a free-standing (101) film of 6 cation layers cut from tetragonal (P42/nmc) ZrO2, indexed on a 3.6 × 3.6 × 5.2 Å cell, bare, doped with 2 Lu for Zr and 1 O vacancy per 45 Å² cell, dopants in the second cation layer by r²SCAN+rVV10 (remark: this method missed its lab check; the doped film is only metastable with the dopants in the middle) → segregation energy per Lu atom from the film center, negative if favored -0.450 eV per Lu